{"compound": "C2H18HgN2O12S2", "space_group": "P-1", "system": "at 1 GPa", "method": "TASK", "directionally averaged hole effective mass (harmonic mean) [m_0]": 3.358}